Computed values

pair of neutral Al and Ba atoms in vacuum, lowest-lying state found, rV(r)/(Z_1Z_2) in atomic units by scalar-relativistic r2SCAN (remark: not checked against measurements) -> screening function at an interatomic distance of 0.25 Å 0.182, screening function at an interatomic distance of 0.3 Å 0.146, screening function at an interatomic distance of 0.35 Å 0.117, screening function at an interatomic distance of 0.4 Å 0.0937, screening function at an interatomic distance of 0.45 Å 0.0763, screening function at an interatomic distance of 0.5 Å 0.0632
pair of neutral Se and Hf atoms in vacuum, lowest-lying state found, rV(r)/(Z_1Z_2) in atomic units by scalar-relativistic r2SCAN (remark: not checked against measurements) -> screening function at an interatomic distance of 0.35 Å 0.0837, screening function at an interatomic distance of 0.4 Å 0.0649, screening function at an interatomic distance of 0.45 Å 0.0513, screening function at an interatomic distance of 0.5 Å 0.0410, screening function at an interatomic distance of 0.6 Å 0.0260, screening function at an interatomic distance of 0.7 Å 0.0167
pair of neutral Be and Cd atoms in vacuum, lowest-lying state found, rV(r)/(Z_1Z_2) in atomic units by scalar-relativistic r2SCAN (remark: not checked against measurements) -> screening function at an interatomic distance of 1.5 Å 0.00332, screening function at an interatomic distance of 1.6 Å 0.00251, screening function at an interatomic distance of 1.8 Å 0.00145, screening function at an interatomic distance of 2 Å 0.000700, screening function at an interatomic distance of 2.2 Å 0.000250, screening function at an interatomic distance of 2.4 Å 5.01e-06
pair of neutral Ne and In atoms in vacuum, lowest-lying state found, rV(r)/(Z_1Z_2) in atomic units by scalar-relativistic r2SCAN (remark: not checked against measurements) -> screening function at an interatomic distance of 1.1 Å 0.00874, screening function at an interatomic distance of 1.2 Å 0.00601, screening function at an interatomic distance of 1.3 Å 0.00413, screening function at an interatomic distance of 1.4 Å 0.00284, screening function at an interatomic distance of 1.5 Å 0.00197, screening function at an interatomic distance of 1.6 Å 0.00138